First-principles data

Compound & System & Functional & Remark & Result \\
\hline
bond scission of adsorbed CH3CHCH2 that gives CH3CHCH* and H* on rhodium (100) & - & RPBE//rev-vdW-DF2 & - & forward barrier E_a,fwd, referenced to the adsorbed reactant 0.44 eV; saddle-point energy with respect to the gaseous reactant 0.04 eV \\
CH2CHNCH2* → CH2NCHCH* + H* on the Al-terminated Ni2Al3(10-11) surface & - & r2SCAN+rVV10//rev-vdW-DF2 & the same calculation in rev-vdW-DF2 missed its lab check & forward barrier E_a,fwd, referenced to the adsorbed reactant 1.48 eV; saddle-point energy with respect to the gaseous reactant -2.00 eV \\
HCOOH(ad) → COOH(ad) + H(ad) on EtCp/Ir(211) (EtCp precoverage 1.6 × 10¹⁴ cm⁻²) & periodic surface cell of 1.82 square nanometres & r2SCAN+rVV10//rev-vdW-DF2 & the same calculation in rev-vdW-DF2 missed its lab check on clean surfaces' barriers & forward barrier E_a,fwd, referenced to the adsorbed reactant 0.33 eV; reverse E_a relative to isolated adsorbed products 1.52 eV \\
reaction MoCp2Cl2* → Mo(cyclo[CCHCHCHCH])CpCl2* + H* on Mo(110) precovered with 9.1 NH per nm² & periodic surface cell of 1.75 square nanometres & RPBE//rev-vdW-DF2 & the layer rearranges into a higher form than its reference, and a lower one may exist; an adsorbed state may be short-lived; the layer has a lower arrangement that the search missed; the barrier may be too low, as DFT didn't follow the whole path; the reactant is unbound in this method, so this means little & forward barrier E_a,fwd, referenced to the adsorbed reactant 1.63 eV \\